Calculated properties

When VTiTa$_{4}$N$_{6}$ (P$\bar{6}$) is calculated with DFT (PBEsol), the cell volume per atom is 10.7 Å³ per atom.
When In$_{2}$Ba$_{3}$As$_{3}$P (C2) (pressure: 3 GPa) is calculated with r2SCAN meta-GGA, the cell volume per atom is 30.0 Å³ per atom.
We ran r2SCAN meta-GGA on ZnCoAuHf (F$\bar{4}$3m) (remark: not the ground state) and found that its magnetization M is 0.45 μB per atom.
We ran MS0 on LiC2S2 (C2/m) and found that its cell volume per atom is 18.6 Å³ per atom.
We ran DFT (PBEsol) on NiRu$_{2}$Y$_{3}$ (P4/mmm) (under biaxial strain of +1% in the (110) plane) and found that its lowest q = 0 optical phonon frequency ν$_{opt}$ (minus sign if imaginary) is 64.72 cm-1.
We ran rMS-RPBEl on In2AsP (Cm) and found that its cell volume per atom is 27.7 Å³ per atom.
We ran DFT (PBEsol) on CsRb2LaI6 (R3) (remark: without LO-TO splitting) and found that its highest optical phonon frequency at Γ is 132 cm-1.
We ran DFT (PBEsol) on Li4NCl (R-3m) (+1% biaxial strain in the (0001) plane) and found that its cell volume per atom is 12.5 Å³ per atom.